Calculations on a neutral Ir vacancy in IrNiSi [P4/nmm] (24-atom cell) with LAK yield a density of states within about 0.4 eV of the Fermi level of 0.682 states/eV per atom.
With OFR2, we obtain for orthorhombic La5AuSn2 [Pbam] a density of states within about 0.4 eV of the Fermi level of 0.985 states/eV per atom.